Task: estimate the r2SCAN result for Mg2Mn [P4/nmm, tetragonal].
Answer: density 2.92 g/cm³, cohesive energy 2.18 eV/atom and states at Fermi level 0.385 per eV per atom

Task: estimate the r2SCAN+rVV10 result for SnSb2Se3S [P2_1/m, monoclinic].
Answer: density 5.47 g/cm³, energy above competing phases 21 meV/atom and cohesive energy 3.23 eV/atom

Q: What does r2SCAN+rVV10 give for MgAgGa3Sb4 [P-43m, cubic]?
A: The volume is 27.7 Å³ per atom.

Q: What does r2SCAN give for Mg2NbN3 [P21/c]?
A: The net moment is 0.00 μB per atom.